Calculated properties

Compound, Case, Theory, Maximum harmonic vibrational wavenumber [cm^-1]
[Ag(C2H3O2)(OH)]⁻ in aqueous solution, "linear, singlet, ligand bound by 1 carboxyl O; ligand, in any protonation state: acetate", B3LYP-D4/C-PCM with no outer waters, 3800
[WO2(C2H4O2)(OH)(H2O)]⁻ in aqueous solution, "distorted octahedral, singlet, ligand bound by 2 alcohol O; ligand, in any protonation state: ethylene glycol", B3LYP-D4/C-PCM with no outer waters, 3841
aqueous [Sn(NH2OH)(H2O)4]²⁺, "roughly square pyramidal, singlet, ligand bound by 1 O on N, protonated at amine N; ligand, in any protonation state: hydroxylamine", B3LYP-D4/C-PCM with no outer waters, 3834
aqueous [Sn(C3H2O4)2]²⁻, "seesaw, singlet, ligand bound by 4 carboxyl O; ligand, in any protonation state: malonate", B3LYP-D4/C-PCM with no outer waters, 3164
aqueous [Mn(C3H2O4)(OH)(H2O)3]⁻, "trigonal bipyramidal, sextet, ligand bound by 1 carboxyl O; ligand, in any protonation state: malonate", B3LYP-D4/C-PCM with no outer waters, 3832
[Au(SO4)2(H2O)2]⁻ in aqueous solution, "square planar, singlet, ligand bound by 2 sulfuryl O; ligand, in any protonation state: sulfate", B3LYP-D4/C-PCM with no outer waters, 3706
aqueous [WO(C2O4)3]²⁻, "pentagonal bipyramidal, singlet, ligand bound by 6 carboxyl O; ligand, in any protonation state: oxalate", B3LYP-D4/C-PCM with no outer waters, 1804
[Au(C3H3N2)2]⁻ in aqueous solution, "linear, singlet, ligand bound by 2 ring N; ligand, in any protonation state: imidazole", B3LYP-D4/C-PCM with no outer waters, 3256
neutral complex [Hf(C8H4O4)(OH)2(H2O)3] in water, "distorted pentagonal bipyramidal, singlet, ligand bound by 2 carboxyl O; ligand, in any protonation state: phthalate", B3LYP-D4/C-PCM with no outer waters, 3836
aqueous species Fe(C3H3O4)(H2O)5⁺, "octahedral, quintet, ligand bound by 1 carboxyl O, protonated at carboxyl O; ligand, in any protonation state: malonate", B3LYP-D4/C-PCM with no outer waters, 3832
aqueous [Mo(C6H5O7)(H2O)3], "octahedral, quartet, ligand bound by 1 alcohol O and 2 carboxyl O, protonated at carboxyl O; ligand, in any protonation state: citrate", B3LYP-D4/C-PCM with no outer waters, 3805
neutral complex [Hf(C4H4O4)(OH)2(H2O)2] in water, "octahedral, singlet, ligand bound by 2 carboxyl O; ligand, in any protonation state: succinate", B3LYP-D4/C-PCM with no outer waters, 3870
[Mg(C10H12N2O8)(H2O)]2− in water, "distorted octahedral, singlet, ligand bound by 2 amine N and 3 carboxyl O; ligand, in any protonation state: ethylenediaminetetraacetate", B3LYP-D4/C-PCM with no outer waters, 3813
[Zr(C2H4NO2)(C2H5NO2)(OH)(H2O)3]²⁺(aq), "pentagonal bipyramidal, singlet, ligand bound by 1 amine N and 2 carboxyl O, protonated at amine N; ligand, in any protonation state: glycinate", B3LYP-D4/C-PCM with no outer waters, 3858